{"compound": "ordered Ba0.5Sr0.5Sc2O4", "space_group": "P-31m", "method": "SevenNet-l3i5 (machine-learned potential)", "elastic constant C44 [GPa]": 29.41, "Poisson's ratio (Hill average)": 0.365}
{"compound": "Ca1 S2 Sc1", "space_group": "R-3m", "method": "r2SCAN", "lattice constant a [Å]": 3.806, "lattice constant c [Å]": 19.08, "density [g/cm³]": 3.104, "mean distance to the nearest neighbour [Å]": 2.679}
{"compound": "Cl2 Pt1 S1", "space_group": "P-1", "system": "+2.4% biaxial strain in the (100) plane", "method": "HSE06", "calculated band gap [eV]": 2.8}
{"compound": "Co1 Ta2", "space_group": "I4/mcm", "system": "-1% biaxial strain in the (110) plane", "method": "TM", "remark": "doubtful: the average over energy may be far from the value at the Fermi level itself, and can even change the other way", "density of states within about 0.2 eV of the Fermi level [states/eV per atom]": 0.851}
{"compound": "ordered Mg0.5Cd0.25Zn0.25Te", "space_group": "P-4m2", "method": "r2SCAN", "volume [Å³/atom]": 33}
{"compound": "Ac1 Mn1 O6 Te1", "space_group": "P-31m", "method": "LAK", "remark": "not the ground state", "net moment [μB/atom]": 0.3}
{"compound": "ordered BaSi0.25Ge0.75", "space_group": "Cm", "system": "+1.6% uniaxial strain along [010], other dimensions held", "method": "PBEsol", "density of states within about 0.2 eV of the Fermi level [states/eV per atom]": 0.347, "energy relative to the unstrained cell [meV/atom]": 1.559, "uniaxial stress, positive in tension [GPa]": 0.984}
{"compound": "S6 Sn1 Zr2", "space_group": "P-3m1", "method": "rev-vdW-DF2", "calculated smallest direct gap [eV]": 1.486}